{"formula": "body-centered cubic tungsten", "case": "Pt–vacancy pair moving on the W sublattice, path: the lowest for long-range travel", "xc": "RPBE", "migration energy ΔEm [eV]": 1.69}
{"formula": "RuTi", "sg": "Pm-3m", "case": "Na migration by the vacancy mechanism, on Ti's site, paired with a vacancy of Ti", "xc": "optB86b-vdW on r2SCAN geometries", "remark": "not checked against measurements; an upper bound; activation energies built on it missed their lab check", "3D migration barrier [eV]": 2.50, "peak energy of the highest impurity–vacancy exchange step, measured from the most strongly bound impurity–vacancy pair [eV]": 1.43}
{"formula": "hafnium", "sg": "P6_3/mmc", "case": "vacancy-mediated migration of Na, occupying the Hf lattice site, associated with a missing Hf atom", "xc": "RPBE on r2SCAN geometries", "remark": "not checked against measurements", "3D migration barrier [eV]": 1.02, "peak energy of the highest impurity–vacancy exchange step, measured from the most strongly bound impurity–vacancy pair [eV]": 0.40, "vacancy–solute binding energy, positive for attraction [eV]": 0.19}
{"formula": "hafnium carbide", "sg": "Fm-3m", "case": "Ag diffusing interstitially", "xc": "r²SCAN", "remark": "not checked against measurements", "3D migration barrier [eV]": 2.41, "solution energy at the highest saddle point, relative to bulk Ag [eV]": 10.94, "relative energy of the true interstitial configuration, referenced to the most stable configuration with the atom on a host site [eV]": 1.34, "migration barrier for purely interstitial diffusion, without occupying a host lattice site [eV]": 1.07}
{"formula": "Ta4N5", "sg": "I4/m", "case": "Sc migration by the interstitial mechanism", "xc": "PBEsol on r2SCAN geometries", "remark": "not checked against measurements; a lower path may be missing", "diffusion barrier along [001] [eV]": 5.64, "upper bound on the 3D migration barrier [eV]": 5.84, "solution energy at the highest saddle point, relative to bulk Sc [eV]": 3.73}
{"formula": "diffusion of the interstitial O along the Σ5 (210)[001] symmetric tilt grain boundary in fluorite NiSi2", "xc": "r²SCAN", "remark": "not checked against measurements; some host atoms leave their sites in the lowest form", "migration energy barrier in the [001] direction [eV]": 1.81, "migration energy barrier in the [1-20] direction [eV]": 1.81, "lowest activation energy for migration along the boundary minus that in the bulk [eV]": 0.85, "migration barrier in the easiest direction minus the bulk's, plus the segregation energy [eV]": -1.21}